First-principles data

Within PBEsol, a neutral Hf vacancy (site 1 of 2) in Hf6C5O (space group C2/m) (36-atom cell) is found to have a DOS near E$_F$ (about ±0.4 eV) of 0.194 states/eV per atom. Within HSE06, the Sn$_\text{Sb}$ defect in Sc$_4$C$_2$SbP (space group P$\bar{6}$m2) (1/4 substitution) is found to have a DOS near E$_F$ (about ±0.4 eV) of 0.157 states/eV per atom. Within HSE06, the Si$_\text{Al}$ defect in Ag$_4$Zn$_2$Al (space group Cmmm) (1/4 substitution) (remark: doubtful) is found to have a DOS near E$_F$ (about ±0.4 eV) of 0.229 states/eV per atom. The Ni$_\text{Rh}$ defect in RhIrAl$_4$ (space group P4/mmm) (1/4 substitution) was studied in PBEsol, where its DOS near E$_F$ (about ±0.4 eV) equals 0.354 states/eV per atom.